First-principles data

With HSE06 on r2SCAN geometries, we obtain for an O atom (bonded to 2 In and 1 Ga; 2.14 Å from the defect) at two interstitial H from a split H2 (charge 0; as one H on metal and a hydroxyl; the metals nearest to either H are In at 1.8 Å, Ga at 2.3 Å, In at 2.7 Å, In at 2.7 Å and In at 2.8 Å) in amorphous In-Ga oxide (In:Ga = 1:1) (remark: such values missed their lab check; a learned potential made the glass) a quadrupole coupling C_Q of ¹⁷O of 4.28 MHz.